Calculated properties

Ti₄VGa₅ (P4/mmm, tetragonal) by DFT-r2SCAN -> V_zz(V) 0.02 ×10²¹ V/m²
Mn₅Rh₆Ga (Immm, orthorhombic) by DFT-r2SCAN -> Ga 4p electron count per atom (filled states) 2.4, occupied Ga 4p band center relative to the Fermi level -3.77 eV
Ba3Ga2Ge2 (C2/m) by DFT-r2SCAN -> formation energy from the elements -0.6 eV per atom
Sr₄N₂F₅ (Immm, orthorhombic) by DFT-r2SCAN -> DOS(E_F) 0.15 per eV per atom
Ca₂WMoO₆ (C2/m, monoclinic) by r2SCAN+U -> width of the fully spin-polarized energy window below the VBM 0.56 eV, energy separation between the spin-up and spin-down conduction band minima 0.68 eV
NiAg₂Au₈ (C2/m, monoclinic) by DFT-r2SCAN -> atomic volume 17 Å³/atom
MnScF₇ (P2₁, monoclinic) by r2SCAN+U shifted to the HSE06 gap -> direct absorption edge (α = 1 μm⁻¹) 5.00 eV, theoretical absorption onset energy minus bandgap 0.28 eV, direct absorption edge (α = 10 μm⁻¹) 5.69 eV, coefficient of direct absorption for 589 nm light 0.00 per μm, maximum theoretical PV efficiency for a 0.5-micrometer-thick absorber (direct absorption only) 0.0 %
C32H28Br2N8O2 (P-1) by DFT-HSE06 -> theoretical minimum vertical gap between the valence and conduction bands 3.56 eV, theoretical band gap in the presence of spin-orbit coupling 3.55 eV